First-principles data

According to SCAN, monoclinic Se5 Te3 W4 [Cm] has a computed maximum gap around the Fermi energy of 1.041 eV and a computed E_LUMO − E_HOMO of 1.041 eV.
According to HSE06, a S_O center in a sheet of nickel dioxide (1 out of 24) has a computed maximum gap around the Fermi energy of 2.845 eV and a computed E_LUMO − E_HOMO of 2.845 eV.
At the BEEF-vdW level, a monoclinic Ga4 O8 Si1(001) slab [C2/m] (film thickness 7.5 Å) shows an EA of 5.8 eV.
According to MACE-MPA-0 (machine-learned potential), monoclinic Ga2 Ge3 Sn1 Y4 [Cm] has a bulk modulus of 69 GPa.
At the PBEsol level, a Mn_Co center (site 2 of 9) in trigonal Co9 Ir1 Ru4 [P3m1] (2.78% Mn doping) shows a cell parameter a of 2.595 Å, a lattice parameter c of 28.06 Å, an average bond length at the dopant site (12 nearest neighbors) of 2.519 Å and a relative change in volume per atom of 0.075 %.
According to r2SCAN, Sc2InSe [P63/mmc] has a cell parameter a of 3.689 Å, a lattice parameter c of 15.29 Å, a D_calc of 5.229 g/cm³, an avg. NN distance rNN of 2.772 Å and a minimum interatomic distance of 2.675 Å.
According to PBEsol, a rhombohedral Al1 In1 O3(11-20) slab [R3c] (film thickness 7.7 Å) has an ionization potential of 6.6 eV.
According to r2SCAN, the (110) surface of IrNi3 [P4/mmm] (7.3 Å film) has a density of states within about 0.2 eV of the Fermi energy of 1.157 states/eV per atom, a spin polarization near EF of -54.52 % and a largest local spin magnetic moment μ_spin of 1.065 μB.
According to HSE06, a monoclinic Cr1 La1 N4 Y1(100) slab [P2_1/m] (film thickness 10.5 Å) has a computed energy gap of 2.1 eV.
At the r2SCAN level, rhombohedral Al1 As5 B2 Ga2 [R3m] shows a mean atomic volume of 19 Å³ per atom.
At the r2SCAN level, the (10-10) surface of YPtSn [P-62m] (12.9 Å film) shows a work function Φ of 3.3 eV.
At the OFR2 level, a neutral Se vacancy (next to 3 In and 1 Mg) in MgIn5Se8 [I-4m2] (28-atom cell, from the pure elements) (remark: doubtful: it includes the strain energy of another functional's geometry) shows a ΔEf of 2.8 eV.
At the optB88-vdW level, AuCuIn4 [P4/mmm] shows a computed energy gap of 0.0 eV.
According to AM05, a neutral V_Cu center in hexagonal Al3 Cu2 Sc1 [P6/mmm] (36-atom cell, chemical potentials of the pure elements) (remark: doubtful: it includes the strain energy of another functional's geometry) has a ΔEf of 0.9 eV.
At the HSE06 level, a trigonal Co2 Ge2 Sc1 Zn1(11-20) slab [P-3m1] (film thickness 7.9 Å) shows a density of states within about 0.2 eV of the Fermi energy of 0.441 states/eV per atom.
At the PBEsol level, Zn6S2TeSe3 [P1] shows a mean atomic volume of 22 Å³ per atom.
At the r2SCAN+D3(BJ) level, a neutral V_Se center in orthorhombic sodium hydrogen selenide [Ama2] (24-atom host supercell) shows a computed maximum gap around the Fermi energy of 3.313 eV and a computed E_LUMO − E_HOMO of 3.313 eV.
At the HSE06 level, a rhombohedral Au6 Cu1 Sn12(0001) slab [R-3] (film thickness 7.6 Å) shows a work function Φ of 4.3 eV.
According to HSE12s, a trigonal Ca1 Mg5 P4(11-20) slab [P-3m1] (film thickness 4.2 Å) has an ionization potential of 4.9 eV.
At the HISS level, a neutral V_Ti center (site 2 of 2) in triclinic N7 Ti3 Zr4 [P-1] (28-atom host supercell) shows a density of states within about 0.4 eV of the Fermi energy of 0.230 states/eV per atom.
According to r2SCAN, the (110) surface of NiAlS2 [I-42d] (7.3 Å film) has an ionization potential of 5.7 eV.
At the r2SCAN level, orthorhombic Ag2 Ca1 Mg5 [Immm] shows a formation energy per atom of -0.1 eV atom⁻¹.
At the PBEsol level, an As_N center in orthorhombic Al1 N1 O1 Zn1 [Pca2_1] (1 out of 8) shows a substitutional energy of 3.7 eV.
At the PET-OMat-S (machine-learned potential) level, a Pb_Sn center (next to 1 Ge and 3 Si) in triclinic Ge3 Si8 Sn5 [P1] (1 out of 10) shows a substitutional energy of 0.6 eV.
At the LDA level, a neutral V_Y center (site 1 of 2) in monoclinic Hf1 N4 Y2 Zr1 [P2/m] (64-atom host supercell) (remark: doubtful) shows a density of states within about 0.4 eV of the Fermi energy of 0.185 states/eV per atom.
According to optB88-vdW, an Os_Fe center in tetragonal Al5 Fe1 Sc1 [P4/mmm] (1 out of 4) has a density of states within about 0.4 eV of the Fermi energy of 0.411 states/eV per atom.
At the PBEsol level, a hexagonal Au1 C2 Si1 Ta4(11-20) slab [P-6m2] (film thickness 7.9 Å) shows a work function Φ of 4.2 eV.
At the PBEsol level, monoclinic Co1 Mn1 Ni6 Pt1 [Cm] shows an average distance from Co to its 12 nearest neighbors of 2.505 Å and an average distance from Mn to its 12 nearest neighbors of 2.525 Å.
At the HSE06 level, a P_S center (3-fold site) in rhombohedral Cr6 La1 S8 [R-3] (1 out of 16) shows a substitutional energy of 1.7 eV.
According to LDA, a Si_Zn center in stannite copper zinc germanium sulfide [I-42m] (1 out of 4) (remark: doubtful) has a M_tot per cell of 0.094 μB.
According to PET-OMAD-S (machine-learned potential), tetragonal Mo1 Ta5 W4 [P4/mmm] has a mean atomic volume of 16 Å³ per atom.
At the GW (G0W0 from r2SCAN) level, monoclinic Br2 Se2 Zr1 [C2/m] shows a computed maximum gap around the Fermi energy of 2.277 eV and a computed E_LUMO − E_HOMO of 2.277 eV.